First-principles data

| compound | symmetry | case | method | result |
|---|---|---|---|---|
| zinc-blende SiC | - | P replacing C, site fraction 1/16 | GGA-PBEsol | cell length a 4.409 Å; average nearest-neighbor distance at the 4-coordinate dopant site 2.182 Å; ΔV_atom/V_atom 3.456 % |
| AgCuCl2 (11-20) surface | No. 156 | slab thickness = 7.9 Å | PBE+D3 | E_vac − E_VBM 5.45 eV |
| Li2HfN2 | P-3m1 | (10-11) surface, 5.0 Å film | PW91 | surface energy 1.36 J/m² |
| wurtzite GeC (10-10) surface | No. 186 | slab thickness 14.1 Å, H-passivated | GGA-PBE | theoretical direct band gap 2.513 eV |